| Formula | Symmetry | Case | Theory | Remark | Result |
|---|---|---|---|---|---|
| ordered Si₂.₅Ge₁.₅C | Cm, no. 8 | substitutional B impurity at the C site (site 1 of 2), 1/6 substitution | LDA | - | density of states within about 0.4 eV of the Fermi energy 0.126 states/eV per atom |
| ThCr2Si2-type BaPd₂As₂ | - | substitutional Sr impurity at the Ba site, 1/5 substitution | r²SCAN | - | density of states within about 0.4 eV of the Fermi energy 0.446 states/eV per atom |
| potassium antimonide KSb₂ | Fd-3m, no. 227 | - | GGA-PBEsol | doubtful: the k-mesh, or the interpolation on it, may be too coarse | density of states within about 0.4 eV of the Fermi energy 0.272 states/eV per atom |
| Mg₃Bi intermetallic | Pm-3m, no. 221 | substitutional Cd impurity at the Bi site, 25% Cd-doped | r2SCAN+D3(BJ) | - | density of states within about 0.4 eV of the Fermi energy 0.371 states/eV per atom |
| Ge₂PbC₃ | P3m1, no. 156 | - | GGA-PBEsol | - | density of states within about 0.4 eV of the Fermi energy 0.197 states/eV per atom |
| SnSi₄C₃Ge₂ | P3m1, no. 156 | - | PBE+D3(BJ) | - | density of states within about 0.4 eV of the Fermi energy 0.129 states/eV per atom |
| sodium iron arsenide NaFeAs | P4/nmm, no. 129 | neutral vacant Fe site, 24-atom supercell | GGA-PBEsol | - | density of states within about 0.4 eV of the Fermi energy 0.610 states/eV per atom |
| RhCoAl₂ intermetallic | P4/mmm, no. 123 | substitutional Zn impurity at the Co site, 25% Zn-doped | GGA-PBE | - | density of states within about 0.4 eV of the Fermi energy 0.425 states/eV per atom; spin polarisation near the Fermi level 6.96 %; total spin moment per cell 1.47 Bohr magnetons; largest on-site spin moment 0.514 Bohr magnetons |
| In3GaAs2Sb2 | Pm | - | revPBE | - | density of states within about 0.4 eV of the Fermi energy 0.072 states/eV per atom |
| Ti4SSe7 | Pm | As substituting for Se (site 7 of 7), 1 in 28 | PBE+D3(BJ) | - | density of states within about 0.4 eV of the Fermi energy 0.420 states/eV per atom |
| Cu3AsSe4 | I-42m | Zn substituting for Cu (site 1 of 2), 1 in 12 | PW91 | - | density of states within about 0.4 eV of the Fermi energy 0.386 states/eV per atom |
| Ag5Pb2O6 | P-31m | Au substituting for Ag (3-fold site), 1 in 10 | GGA-PBEsol | - | density of states within about 0.4 eV of the Fermi energy 0.116 states/eV per atom |
| TaB | Fm-3m | neutral Ta vacancy, 32-atom cell | r²SCAN | - | density of states within about 0.4 eV of the Fermi energy 0.182 states/eV per atom |
| Ti₆CN₅ | P-1, no. 2 | substitutional F impurity at the N site (site 1 of 3), 1/10 substitution | LDA | - | density of states within about 0.4 eV of the Fermi energy 0.419 states/eV per atom |
| NbWMo2Se8 | Pmm2 | neutral Mo vacancy (site 1 of 2), 24-atom cell | LAK | - | density of states within about 0.4 eV of the Fermi energy 0.534 states/eV per atom |
| TiCoNiSi6 | P3m1 | Ga substituting for Si (next to 3 Co, 1 Ni and 6 Si), 4.17% Ga | GGA-PBE | - | density of states within about 0.4 eV of the Fermi energy 0.317 states/eV per atom |